We ran r2SCAN+D3(BJ) on neutral silicon on the germanium site (site 2 of 2) in ordered Ge$_{0.75}$Si$_{0.25}$C (P-6m2) (32-atom simulation cell, with respect to the elemental phases) and found that its defect formation enthalpy ΔH$_f$ is -1.2 eV. We ran GGA-PBEsol on a neutral Y-on-In antisite (site 2 of 3) in YSc4In3N8 (Pm) (32-atom cell, from the pure elements) and found that its defect formation enthalpy ΔH$_f$ is -4.0 eV. When a neutral antimony vacancy in TiSbTe (C2/m) (30-atom simulation cell, with respect to the elemental phases) is calculated with GGA-PBEsol, the defect formation enthalpy ΔH$_f$ is 1.2 eV. We ran GGA-PBEsol on neutral gallium on the phosphorus site (next to 1 Ga and 3 In) in ordered In$_{0.5}$Ga$_{0.5}$P (P3m1) (36-atom simulation cell, with respect to the elemental phases) (remark: doubtful) and found that its defect formation enthalpy ΔH$_f$ is 2.0 eV. We ran vdW-DF-cx on a neutral P-on-As antisite in InAl3P3As (C2) (48-atom cell, from the pure elements) (remark: doubtful: it includes the strain energy of another functional's geometry) and found that its defect formation enthalpy ΔH$_f$ is -0.3 eV. We ran LDA on a neutral calcium vacancy in AlGa$_4$Ag$_3$Ca$_2$ (P-4m2) (30-atom simulation cell, with respect to the elemental phases) (remark: doubtful: it includes the strain energy of another functional's geometry) and found that its defect formation enthalpy ΔH$_f$ is 3.4 eV. When a neutral Pd-on-Au antisite in Pd2AuZn3 (P4/mmm) (24-atom cell, from the pure elements) is calculated with r²SCAN, the defect formation enthalpy ΔH$_f$ is -0.8 eV. When a neutral zirconium vacancy in ZrY$_3$O (Pm-3m) (40-atom simulation cell, with respect to the elemental phases) is calculated with GGA-PBEsol, the defect formation enthalpy ΔH$_f$ is 0.9 eV. We ran HSE on a neutral interstitial hydrogen atom in LaSrNaF$_6$ (P3) (27-atom simulation cell, with respect to the elemental phases) (remark: doubtful: it includes the strain energy of another functional's geometry) and found that its defect formation enthalpy ΔH$_f$ is 2.8 eV. When a neutral Se-on-Pt antisite (site 3 of 3) in SnPt3Se8 (P2/m) (24-atom cell, from the pure elements) is calculated with BEEF-vdW (remark: doubtful: it includes the strain energy of another functional's geometry), the defect formation enthalpy ΔH$_f$ is 1.7 eV. We ran HSE on a neutral tellurium vacancy in AgPt$_2$Te$_3$ (P-3m1) (36-atom simulation cell, with respect to the elemental phases) (remark: doubtful: it includes the strain energy of another functional's geometry) and found that its defect formation enthalpy ΔH$_f$ is 2.6 eV. When a neutral Pt-on-Zn antisite (9-fold site) in Pt2Zn3Sn2 (P63/mmc) (42-atom cell, from the pure elements) is calculated with GGA-PBEsol, the defect formation enthalpy ΔH$_f$ is 0.4 eV. We ran PET-MAD-S 1.6 (machine-learned potential) on neutral titanium on the silver site in Al$_3$AgTi$_2$ (P3m1) (24-atom simulation cell, with respect to the elemental phases) and found that its defect formation enthalpy ΔH$_f$ is -0.1 eV. We ran r²SCAN on neutral zinc on the cadmium site (site 2 of 4) in ordered Mg$_{0.125}$Cd$_{0.5}$Zn$_{0.375}$O (P3m1) (48-atom simulation cell, with respect to the elemental phases) and found that its defect formation enthalpy ΔH$_f$ is -1.1 eV. We ran r²SCAN on neutral arsenic on the titanium site (5-fold site) in Ti$_3$ScAs$_2$ (I4mm) (30-atom simulation cell, with respect to the elemental phases) and found that its defect formation enthalpy ΔH$_f$ is 2.7 eV. We ran r²SCAN on a neutral gallium vacancy (site 4 of 7) in ordered Ga$_{0.875}$Al$_{0.125}$As$_{0.875}$Sb$_{0.125}$ (R3m) (48-atom simulation cell, with respect to the elemental phases) and found that its defect formation enthalpy ΔH$_f$ is 3.7 eV.